DFT results

- ordered Hf₀.₃₇₅Zr₀.₅Ti₀.₁₂₅N (Cm, No. 8): TM density of states within about 0.4 eV of the Fermi energy 0.340 states/eV per atom
- ZnCo₂Rh₉ (P4/mmm, No. 123), neutral Co vacancy, 48-atom cell: r2SCAN+rVV10 density of states within about 0.4 eV of the Fermi energy 1.060 states/eV per atom, near-EF spin polarization -23.61 %, cell spin magnetic moment 29.05 Bohr magnetons, maximum spin magnetic moment on a single atom 2.278 Bohr magnetons
- ZnFe₄Ta (F4̄3m, No. 216): GAM density of states within about 0.4 eV of the Fermi energy 0.880 states/eV per atom, near-EF spin polarization -36.21 %, maximum spin magnetic moment on a single atom 2.323 Bohr magnetons
- ZnCu₂AgSc₄ (R3̄m, No. 166), Cd dopant on a Cu site, 1 in 8: r2SCAN meta-GGA density of states within about 0.4 eV of the Fermi energy 0.750 states/eV per atom
- Ta₂WTi₂C₅ (R3̄m, No. 166), neutral Ta vacancy, 40-atom cell: HSE06 hybrid DFT density of states within about 0.4 eV of the Fermi energy 0.192 states/eV per atom
- Rh₂MgSi (P4/mmm, No. 123), Hg dopant on a Mg site, 1 in 8: WC density of states within about 0.4 eV of the Fermi energy 0.309 states/eV per atom
- InZr₃C (C2/m, No. 12): r2SCAN meta-GGA density of states within about 0.4 eV of the Fermi energy 0.465 states/eV per atom
- Ni₂Co₂Pt₃FePd₂ (I4mm, No. 107): DFT (PBEsol) density of states within about 0.4 eV of the Fermi energy 1.288 states/eV per atom, near-EF spin polarization -35.40 %, maximum spin magnetic moment on a single atom 2.905 Bohr magnetons, alloy formation enthalpy from the P4mm parent compounds PdFe₂CoNi and PdPt₂CoNi -5.979 meV atom⁻¹
- fcc copper, substitutional Mn, 12.5% Mn: r2SCAN meta-GGA density of states within about 0.4 eV of the Fermi energy 0.330 states/eV per atom, near-EF spin polarization -12.24 %, cell spin magnetic moment 4.186 Bohr magnetons, maximum spin magnetic moment on a single atom 3.972 Bohr magnetons
- AgCoBa₂N (P4/mmm, No. 123), B dopant on a N site, 1 in 6: r2SCAN+SOC density of states within about 0.4 eV of the Fermi energy 0.524 states/eV per atom
- Al₄Co₂TaTi (Pmm2, No. 25), Mo dopant on a Ta site, 1 in 4: r2SCAN+rVV10 density of states within about 0.4 eV of the Fermi energy 0.455 states/eV per atom
- MoSnSe₄ (Cm, No. 8), neutral Sn vacancy, 36-atom cell: rVV10 density of states within about 0.4 eV of the Fermi energy 0.566 states/eV per atom
- PtPdSi (P4/nmm, No. 129): DFT (PBEsol) density of states within about 0.4 eV of the Fermi energy 0.225 states/eV per atom, Hill shear modulus 60.28 GPa, E_VRH 164.5 GPa, second-order elastic constant C11 261.4 GPa, second-order elastic constant C12 177.2 GPa, second-order elastic constant C13 144.1 GPa
- SrAs (P6̄m2, No. 187): DFT (PBEsol) density of states within about 0.4 eV of the Fermi energy 0.131 states/eV per atom
- ordered ScSe₀.₅S₀.₅ (R3m, No. 160), neutral C in an interstitial position, 52-atom cell: DFT-LDA (remark: doubtful: the average over energy may be far from the value at the Fermi level itself, and can even change the other way) density of states within about 0.4 eV of the Fermi energy 0.350 states/eV per atom
- Nb2Cr3Mo (R-3m): rSCAN density of states within about 0.4 eV of the Fermi energy 1.076 states/eV per atom